Simulation summary

Compound  Space group  Case  Method  Remark  Photoluminescence linewidth at room temperature for recombination of a valence-band hole with the defect in charge state -1 [eV]
monoclinic Ge5Si11  Cm  V_Ge center, site at 0.87 0 0.06, multiplicity 2, Wyckoff letter a  r2SCAN with HSE06 band edges  -  0.23
monoclinic MoBaO4  P21/m  H_i center  r2SCAN with HSE06 band edges  further charges may be stable  0.90